Calculated properties

r2SCAN+rVV10 run on V2BC (space group #63) finished: atomic volume = 9.1 Å³/atom